Calculated properties

At the HSE06@PBE level, a sheet of Bi2Sb2SeS3Te2 (Pm) (2 layers) (remark: doubtful) shows an electron affinity χ of 4.5 eV.

According to PET-OMAD-S (machine-learned potential), the orthorhombic HfTa₂Si₆(001) surface (C222) (thickness t = 13.3 Å) has a surface energy γ of 2.3 J m-2.